Crystal, System, Method, Remark, Thermochemical reaction threshold ΔE(0 K) [eV]
gas-phase dissociative electron attachment e⁻ + Ga(allyl)Me → GaMe + allyl⁻, -, B2GP-PLYP-D3(BJ)//ωB97X-D3(BJ), not checked against measurements, 0.37
gas-phase EI fragmentation pathway CHClBrI + e⁻ → CHClI + Br⁺ + 2e⁻, -, PBE0-D3(BJ)//ωB97X-D3(BJ), -, 14.18
OH⁻ + PO2 fragmentation channel in DEA to gaseous PO2(OH), -, PBE0-D3(BJ)//ωB97X-D3(BJ), not checked against measurements, 2.84
PCl⁻ + H dissociation channel of electron attachment to an isolated PHCl molecule, -, ωB97M-V//ωB97X-D3(BJ), not checked against measurements, 1.90
the gas-phase ion-pair formation e⁻ + IrO(OH)2 → IrO(OH)⁺ + OH⁻ + e⁻, -, PBE0-D3(BJ)//ωB97X-D3(BJ), not checked against measurements, 11.13
the gas-phase dissociative electron attachment e⁻ + Ag(CO) → Ag⁻ + CO, -, CCSD(T)//ωB97X-D3(BJ), not checked against measurements, -1.26
gas-phase electron-impact dissociative ionization e + SnH2(PH3) → SnH(PH3)⁺ + H + 2e, -, PBE0-D3(BJ)//ωB97X-D3(BJ), not checked against measurements, 9.02
gas-phase ion-pair formation e⁻ + TiCpCl3 → TiCl3⁻ + Cp⁺ + e⁻, -, PBE0-D3(BJ)//ωB97X-D3(BJ), not checked against measurements, 9.30
"dissociative electron ionisation of an isolated CF3OCF=CF2 molecule into F⁺, neutral CF3OCCF2 and 2 outgoing electrons", parent molecule: perfluoro(methyl vinyl ether), PBE0-D3(BJ)//ωB97X-D3(BJ), -, 22.59
the gas-phase dissociative electron attachment e⁻ + ZnMeEt → ZnEt + CH3⁻, -, PBE0-D3(BJ)//ωB97X-D3(BJ), not checked against measurements, 3.04
gas-phase dissociative ionization e⁻ + GeMe3(NC4H8) → GeMe2(NC4H8) + CH3⁺ + 2 e⁻, ligand: pyrrolidino, B2GP-PLYP-D3(BJ)//ωB97X-D3(BJ), not checked against measurements, 13.03
gas-phase dissociative ionization e⁻ + RhCp(chd) → Rh(chd)⁺ + Cp + 2 e⁻, "chd: 1,3-cyclohexadiene", ωB97M-V//ωB97X-D3(BJ), not checked against measurements, 10.23
dissociative electron capture by SiH to give Si + H⁻ in the gas phase, -, B2GP-PLYP-D3(BJ)//ωB97X-D3(BJ), not checked against measurements, 2.48
the gas-phase dissociative electron attachment e⁻ + Rh(Me-amd)(C2H4)2 → Rh(C2H4)2 + Me-amd⁻, "Me-amd: N,N'-dimethylacetamidinato", ωB97M-V//ωB97X-D3(BJ), not checked against measurements, 1.47
gas-phase dissociative electron attachment e⁻ + Ga(EtCp)Me → GaMe + EtCp⁻, -, ωB97M-V//ωB97X-D3(BJ), not checked against measurements, -0.54
the gas-phase dissociative ionization e⁻ + ZnEt2(NHMe2) → ZnEt(NHMe2)⁺ + C2H5 + 2 e⁻, -, B2GP-PLYP-D3(BJ)//ωB97X-D3(BJ), not checked against measurements, 7.49
gas-phase DEA reaction BCl(NH2)2 + e⁻ → B(NH2)2 + Cl⁻, -, PBE0-D3(BJ)//ωB97X-D3(BJ), not checked against measurements, 1.70
gas-phase dissociative ionization e⁻ + CuCp(OH2) → Cu(OH2)⁺ + Cp + 2 e⁻, -, PBE0-D3(BJ)//ωB97X-D3(BJ), not checked against measurements, 9.18
gas-phase dissociative ionization e⁻ + SiCl(NMe2) → Si(NMe2)⁺ + Cl + 2 e⁻, -, r2SCAN-D4//ωB97X-D3(BJ), not checked against measurements, 11.04
gas-phase DEA reaction CFBr3 + e⁻ → CFBr2 + Br⁻, -, PBE0-D3(BJ)//ωB97X-D3(BJ), not checked against measurements, -0.84
the gas-phase dissociative electron attachment e⁻ + NiI2 → NiI⁻ + I, -, PBE0-D3(BJ)//ωB97X-D3(BJ), not checked against measurements; a ground state's spin is unsure, 1.11
gas-phase dissociative electron attachment e⁻ + In(CH2SiMe3)Cl2 → InCl2 + CH2SiMe3⁻, -, B2GP-PLYP-D3(BJ)//ωB97X-D3(BJ), not checked against measurements, 2.00
the gas-phase ion-pair formation e⁻ + ZrCl3(OMe) → ZrCl2(OMe)⁺ + Cl⁻ + e⁻, -, CCSD(T)//ωB97X-D3(BJ), not checked against measurements, 8.63
F⁺ + Sc + 2e⁻ channel in the electron ionization of gas-phase ScF, -, CCSD(T)//ωB97X-D3(BJ), not checked against measurements, 23.60